Q: What does r2SCAN give for orthorhombic Pd5Si (space group Cmcm)?
A: The unit cell dimension a is 2.903 Å, the cell length b is 15.85 Å and the cell length c is 7.615 Å.

Task: estimate the PBEsol result for a Ge atom occupying a N lattice site in rhombohedral KNCO (space group R3m) (1 out of 16).
Answer: unit cell dimension a 4.185 Å, cell length c 15.89 Å, mean distance between the dopant and the closest atom 1.796 Å and lattice volume change on a per-atom basis 2.692 %